First-principles data

* GaTa₄Te₃SeS₄ (R3m): PET-MAD-S 1.6 (machine-learned potential) incompressibility 54 GPa
* NaYPO4F (C2/m), Sc substituting for Y, 1 in 4: DFT-r2SCAN computed largest energy gap near the Fermi level 5.033 eV, computed HOMO-LUMO gap 5.033 eV
* CuCsF₃ (P4/mbm): DFT-r2SCAN lattice parameter along the a axis 6.398 angstrom, c-axis length 3.971 angstrom, theoretical density 5.178 g cm⁻³, mean nearest-neighbour (NN) spacing 2.119 angstrom, minimum nearest-neighbour distance 1.857 angstrom
* InZr₄MgC₂ (P6̄m2): DFT-r2SCAN lattice parameter along the a axis 3.346 angstrom, c-axis length 15.50 angstrom
* In₂Cu₃Pd₄(010) surface (C2/m), 6.0 Å film: HISS (remark: doubtful: it includes the strain energy of another functional's geometry) specific surface energy 1.31 J/m2
* PdRh₄, slab cut parallel to the (001) plane, about 14 Å thick ({110} on the underlying cubic axes), with Ir for the outermost Rh: DFT-HSE06 work function φ 5.18 eV
* VSc₂C₂(010) surface (C2/c), 4.8 Å film: DFT-PBEsol specific surface energy 2.18 J/m2
* Mo₄C₃ (R3m): DFT (LDA) (remark: doubtful: it includes the strain energy of another functional's geometry) E_f 0.01 eV/atom
* Ag₄SiGeS₆ (Cm): DFT-r2SCAN directionally averaged hole effective mass (harmonic mean) 1.000 m₀, median optical excitation energy 5.543 eV, enthalpy of mixing ΔH_mix from the Cmc21 end members Ag₂GeS₃ and Ag₂SiS₃ -0.071 meV/atom
* AgAu₂ (Pnma), neutral Au vacancy defect (site 2 of 2), 24-atom cell, Au-rich: mBEEF (remark: doubtful: it includes the strain energy of another functional's geometry) formation energy E_f 0.57 eV
* Al₅CuPtSr(010) surface (Imm2), 14.6 Å film: BEEF-vdW (remark: doubtful: it includes the strain energy of another functional's geometry) specific surface energy 1.23 J/m2
* Mo₂As₂P (Imm2): DFT-HSE06 (remark: doubtful: it includes the strain energy of another functional's geometry) enthalpy of mixing ΔH_mix from the P6̄m2 end members Mo₂P₃ and Mo₂As₃ 32.27 meV/atom
* Bi₂AgPt(101̄0) surface (P3̄m1), 3.8 Å film: PET-OMat-S (machine-learned potential) specific surface energy 0.42 J/m2
* La₅P₄Sb(100) surface (C2/m), 18.6 Å film: vdW-DF-cx work function φ 2.57 eV
* Bi₃Sn₃Cu₅Au (P3m1), neutral interstitial Au, 36-atom cell: vdW-DF-C09 density of states N(E) averaged over approximately E_F ± 0.4 eV 0.375 states/eV per atom
* Ni₃TiCa₂As₄ (C222), Sb replacing As (site 2 of 3), 1 in 12: DFT-PBEsol lattice parameter along the a axis 5.801 angstrom, lattice constant b 5.809 angstrom, c-axis length 10.07 angstrom, mean distance between the dopant and its 4 nearest neighbours 2.479 angstrom, lattice volume change on a per-atom basis 1.648 %
* TaSn3S4Se4 (Pm): r²SCAN+D3(BJ) volume 24.5 Å³ per atom
* Al₅GaLa₂(010) surface (Amm2), 16.5 Å film: DFT-PBEsol specific surface energy 1.27 J/m2
* AlV₇ (R3̄m): DFT (LDA) density of states N(E) averaged over approximately E_F ± 0.4 eV 1.348 states/eV per atom
* AlB2-type TaB₂ (P6/mmm), Se replacing B, 1 in 16: DFT-r2SCAN ΔE_sub 8.05 eV
* CuRhSe₄(100) surface (P2/m), 19.2 Å film: DFT-r2SCAN mean nearest-neighbour (NN) spacing 2.406 angstrom, film thickness (nucleus to nucleus) 18.03 angstrom, minimum nearest-neighbour distance 2.360 angstrom
* Zn₄Ag₄Au₅ (P1̄), neutral Ag vacancy defect, 26-atom cell, from the pure elements: DFT-HSE06 (remark: doubtful: it includes the strain energy of another functional's geometry) formation energy E_f 0.56 eV
* Sc₁₆Se₁₅N (Im3̄m): DFT-HSE06 density of states N(E) averaged over approximately E_F ± 0.4 eV 0.491 states/eV per atom
* AgKCsSb (Ama2): HISS electron effective mass m* 0.36 m₀